DFT results

At the DFT (r2SCAN) level, NbPt12Al3 (P4/mmm) shows an average Nb Bader charge of 1.75 e, an average Pt Bader charge of -0.68 e and an average Al Bader charge of 2.13 e.

At the r2SCAN+rVV10 shifted to the HSE06 gap level, Na2AgMgBr5 (Cmc21) shows a n (E ∥ a, λ = 589 nm) of 1.84, a nb(589 nm) of 1.87 and a refractive index along the c axis at 589 nm of 1.87.

At the DFT (r2SCAN) level, Mn2Ni3Al (P-3m1) shows a manganese 3d occupation number per atom of 5.6, an occupied Mn 3d band center relative to the Fermi level of -3.07 eV, a nickel 3d occupation number per atom of 8.8, an occupied Ni 3d band center relative to the Fermi level of -2.71 eV, an aluminum 3p occupation number per atom of 2.8 and an occupied Al 3p band center relative to the Fermi level of -4.05 eV.

According to DFT (r2SCAN), SrRhInSn (R3m) has a density of states at the Fermi energy including spin-orbit interaction of 0.52 per eV per atom.

According to r2SCAN+U, CaCdFeF6 (P42nm) has a V/N of 14.4 Å³ per atom.

According to DFT (r2SCAN), HfZrAs2 (P63mc) has an enthalpy of formation of -1.25 eV atom⁻¹.

At the r2SCAN+rVV10 level, Rb2MnU2S6 (C2/m) shows a total magnetic moment per atom of 0.82 μ_B/atom.

At the r2SCAN+U level, SrCa7Mn8O23 (Pm) shows a spontaneous magnetization of 0.71 T and a spin polarization at the Fermi level of 100 %.

At the DFT (r2SCAN) level, CrAsS (P213) shows a TC of 458 K, a mean-field transition temperature TMF of 580 K, a TCW of 580 K, a magnon energy bandwidth of 135 meV, a spin wave stiffness parameter Dsw of 302 meV Å² and a micromagnetic exchange constant of 6.9 pJ/m.

At the DFT (r2SCAN) level, Sc3Ni2IrAl3 (P-62m) shows a bare intraband plasma frequency ħω_p of 3.63 eV, a smallest principal Drude plasma energy ħω_p of 2.52 eV, a ħω of the lowest plasmon of 15.37 eV, a solar absorptance of an opaque sample of 40 %, a VLT (10 nm film) of 24 % and an energy width ΔE of the hyperbolic window of 0.00 eV.

According to r2SCAN+rVV10, paralaurionite (lead hydroxychloride) has a lead 6s occupation number per atom of 1.9, an occupied Pb 6s band centre relative to the VBM of -5.55 eV, a lead 6p occupation number per atom of 1.0, an occupied Pb 6p band centre relative to the VBM of -2.88 eV, an oxygen 2p occupation number per atom of 4.9 and an occupied O 2p band centre relative to the VBM of -3.40 eV.

At the DFT (r2SCAN) level, ordered Ba0.5Sr0.5In (Fm-3m) shows a R(450 nm) of 64 %, a R(550 nm) of 63 %, a R(633 nm) of 59 % and a R(650 nm) of 58 %.

At the DFT (r2SCAN) level, La6Ni2Cu (Immm) shows a plasma energy ħω_p of 1.96 eV, a r.m.s. Fermi speed of 2.07 ×10⁵ m/s, a ρλ of 29.5 ×10⁻¹⁶ Ω m², a lowest plasma frequency ωp of 1.85 eV, a largest principal plasma frequency of 2.15 eV and a resistivity × MFP along the best axis of 24.7 ×10⁻¹⁶ Ω m².

At the DFT (r2SCAN) level, CeZr7O16 (P1) shows an oxygen 2p occupation number per atom of 4.9 and an occupied O 2p band centre relative to the VBM of -2.15 eV.

According to DFT (r2SCAN), MgCu2-type NdPt2 has a R(450 nm) of 58 %, a R(550 nm) of 63 %, a R(633 nm) of 60 % and a R(650 nm) of 59 %.

At the r2SCAN+U level, Rb2CeCu3F12 (R-3m) shows a spontaneous magnetization of 0.041 T.